Calculated properties

According to transition-state theory on r2SCAN+rVV10, the reaction GeCl3* → GeCl2* + Cl* (decomposition of an adsorbed fragment; the group's Cl moves to a surface Si atom that is two bonds from its site, and its Ge atom bonds to a surface Si atom that is two bonds from its site) at the two atoms of one dimer (Si-GeCl3 and Si-Cl) on otherwise clean silicon (001)-(2×1) surface (in-plane supercell area 2.36 nm²) (remark: this method missed its lab check on barriers; may be too high, as neighbouring dimers tilt alike at a saddle; the path was followed in a higher electronic state; the surface rearranged as it relaxed) has a log10 of the rate constant of crossing the barrier in s⁻¹ (from the start of the path, 400 °C) of 10.4, a log10 of the rate constant of crossing the barrier in s⁻¹ (from the start of the path, 600 °C) of 11.1, a log10 of the rate constant of crossing the barrier in s⁻¹ (from the start of the path, 800 °C) of 11.4 and a log10 of the rate constant of crossing the barrier in s⁻¹ (from the start of the path, 1000 °C) of 11.7. At the transition-state theory on ωB97M-V//r2SCAN+rVV10 level, the reaction GaCl3(g) → GaCl2* + Cl* (dissociative adsorption; GaCl2 goes to the P atom and Cl to the In atom) at two bonded surface atoms (bare In and bare P) on clean InP(110) surface (in-plane supercell area 1.47 nm²) (remark: r2SCAN+rVV10 missed its lab check on barriers) shows a log10 of the rate constant of crossing the barrier in s⁻¹ (from the adsorbed state, 400 °C) of 6.7, a log10 of the rate constant of crossing the barrier in s⁻¹ (from the adsorbed state, 550 °C) of 7.9 and a log10 of the rate constant of crossing the barrier in s⁻¹ (from the adsorbed state, 700 °C) of 8.7. At the transition-state theory on RPBE//r2SCAN+rVV10 level, the etch step (*O)2Si(CH3)2 + HF(g) + NH3(g) → (*O)SiF(CH3)2 + *OH + NH3(g) (HF breaking the Si-O back bond, with NH3 as the proton's relay) on a-SiO2 with Si-CH3 species at an areal density of 4.1 nm⁻² (cleavage of the 1.64 Å bond of the Si initially coordinated by O at 1.64 and 1.65 Å and C at 1.84 and 1.85 Å, cell area 1.45 nm²) (remark: r2SCAN+rVV10 missed its lab check on barriers; may include the release of crowding strain; one patch of a glass that a learned potential made; one site of one small amorphous model) shows a log10 of the rate constant of crossing the barrier in s⁻¹ (from the adsorbed state, 25 °C) of -10.6, a log10 of the rate constant of crossing the barrier in s⁻¹ (from the adsorbed state, 250 °C) of -1.4 and a log10 of the rate constant of crossing the barrier in s⁻¹ (from the adsorbed state, 600 °C) of 3.4. At the transition-state theory on RPBE//r2SCAN+rVV10 level, the etch step *OH + *OH → *O + H2O(g) (H2O forming from OH and a neighbouring OH; once the site has reacted with 2 HBr) on clean (001) facet of m-WO3 (1.08 nm² slab cell) (remark: not checked against measurements; the initial surface may have a lower form) shows a log10 of the rate constant of crossing the barrier in s⁻¹ (25 °C) of -1.9, a log10 of the rate constant of crossing the barrier in s⁻¹ (250 °C) of 4.6 and a log10 of the rate constant of crossing the barrier in s⁻¹ (600 °C) of 8.1. At the transition-state theory on RPBE//r2SCAN+rVV10 level, the reaction WCl4* → WCl3* + Cl* (further dissociation; following WCl5 → WCl4* + Cl*; the grafted W is bonded to four Rh of the surface) on clean Rh(111) (in-plane supercell area 0.99 nm²) (remark: not checked against measurements; its electronic state is in doubt; r2SCAN+rVV10's magnetism here may be an artefact) shows a log10 of the rate constant of crossing the barrier in s⁻¹ (100 °C) of 9.1, a log10 of the rate constant of crossing the barrier in s⁻¹ (200 °C) of 9.9, a log10 of the rate constant of crossing the barrier in s⁻¹ (300 °C) of 10.4 and a log10 of the rate constant of crossing the barrier in s⁻¹ (400 °C) of 10.7. At the transition-state theory on ωB97M-V//r2SCAN+rVV10 level, the reaction O-GaCl2* + H2O → O-GaCl(OH)* + HCl (co-reactant's ligand exchange; following O-H* + GaCl3 → O-GaCl2* + HCl; the grafted Ga is bonded to one O and one OH of the surface) on hydroxylated bixbyite In2O3(111), OH_br density = 3.4 nm⁻² (br = bridging) (in-plane supercell area 1.78 nm²) (remark: r2SCAN+rVV10 missed its lab check on barriers; a lower path may exist; the barrier may be largely the molecule's release from another site; the products lie above the transition state) shows a log10 of the rate constant of crossing the barrier in s⁻¹ (from the adsorbed state, 400 °C) of 4.1. At the transition-state theory on RPBE//r2SCAN+rVV10 level, the reaction CH2* → CH* + H* (decomposition of an adsorbed fragment; the group's H moves to a surface Si atom that is two bonds from its site) bridging the two atoms of one dimer (Si and Si) on otherwise clean Si0.5Ge0.5(001)-2×1, strained to the lattice of Si (−2.0%) (2.36 nm² cell) (remark: r2SCAN+rVV10 missed its lab check on barriers; one random arrangement of the alloy) shows a log10 of the rate constant of crossing the barrier in s⁻¹ (400 °C) of -0.9, a log10 of the rate constant of crossing the barrier in s⁻¹ (600 °C) of 2.4, a log10 of the rate constant of crossing the barrier in s⁻¹ (800 °C) of 4.4 and a log10 of the rate constant of crossing the barrier in s⁻¹ (1000 °C) of 5.8. At the transition-state theory on r2SCAN+rVV10 level, the reaction O-H* + O-La(OH)2* → (O)2La(OH)* + H2O (condensation; following O-H* + LaCp3 → O-La(C5H5)2* + CpH and then O-La(C5H5)2* + H2O → O-La(C5H5)(OH)* + CpH and then O-La(C5H5)(OH)* + H2O → O-La(OH)2* + CpH; the grafted La is bonded to one O and two OH of the surface) on hydroxylated α-Al2O3(0001), with 15.3 bridging OH per nm² (1.37 nm² cell) (remark: not checked against measurements; the products lie above the transition state) shows a log10 of the rate constant of crossing the barrier in s⁻¹ (100 °C) of 5.9, a log10 of the rate constant of crossing the barrier in s⁻¹ (200 °C) of 7.3, a log10 of the rate constant of crossing the barrier in s⁻¹ (300 °C) of 8.2 and a log10 of the rate constant of crossing the barrier in s⁻¹ (400 °C) of 8.8. According to transition-state theory on ωB97M-V//r2SCAN+rVV10, the ligand transfer F* + Al(C2H5)3 → C2H5* + AlF(C2H5)2, which hands C2H5 to a top Ga atom (originally bonded to 5 F) on (01-12) GaF3 at the fivefold site (2.01 nm² slab cell) (remark: r2SCAN+rVV10 missed its lab check on barriers; a lower path may exist; the products lie above the transition state) has a log10 of the rate constant of crossing the barrier in s⁻¹ (from the adsorbed state, 150 °C) of 6.6, a log10 of the rate constant of crossing the barrier in s⁻¹ (from the adsorbed state, 250 °C) of 7.8 and a log10 of the rate constant of crossing the barrier in s⁻¹ (from the adsorbed state, 350 °C) of 8.5. At the transition-state theory on RPBE//r2SCAN+rVV10 level, the reaction Cl* + H* → HCl(g) (recombinative desorption) at neighbouring atoms of two dimers in one row (Si-Cl and Ge-H) on H-passivated Si0.75Ge0.25(001)-2×1, except at the reaction site, pseudomorphic to Si with −1.0% in-plane strain (in-plane supercell area 2.36 nm²) (remark: r2SCAN+rVV10 missed its lab check on barriers; a lower path may exist; one random arrangement of the alloy; the saddle may be that of another motion) shows a log10 of the rate constant of crossing the barrier in s⁻¹ (400 °C) of -4.0, a log10 of the rate constant of crossing the barrier in s⁻¹ (600 °C) of 0.3, a log10 of the rate constant of crossing the barrier in s⁻¹ (800 °C) of 3.0 and a log10 of the rate constant of crossing the barrier in s⁻¹ (1000 °C) of 4.8. At the transition-state theory on HSE06-D3(BJ)//r2SCAN+rVV10 level, the ligand transfer F* + Ga(NMe2)3 → NMe2* + GaF(NMe2)2, which hands NMe2 to a top La atom (originally bonded to 9 F) on LaF3 (0001) surface (1.33 nm² slab cell) (remark: r2SCAN+rVV10 missed its lab check on barriers; a higher saddle may lie on the way; a lower path may exist; the products lie above the transition state) shows a log10 of the rate constant of crossing the barrier in s⁻¹ (from the adsorbed state, 150 °C) of -6.5, a log10 of the rate constant of crossing the barrier in s⁻¹ (from the adsorbed state, 250 °C) of -2.7 and a log10 of the rate constant of crossing the barrier in s⁻¹ (from the adsorbed state, 350 °C) of -0.2. According to transition-state theory on r2SCAN+rVV10, the etch step *TaOCl + *Cl → TaOCl2(g) (the Ta is an adatom, and takes Cl from the terrace) on Cl-covered Ta(110) (3.3 Cl atoms per nm² on the terrace) (1.23 nm² slab cell) (remark: not checked against measurements; a higher saddle may lie on the way; the products lie above the transition state) has a log10 of the rate constant of crossing the barrier in s⁻¹ (25 °C) of -2.3, a log10 of the rate constant of crossing the barrier in s⁻¹ (250 °C) of 4.1 and a log10 of the rate constant of crossing the barrier in s⁻¹ (600 °C) of 7.5.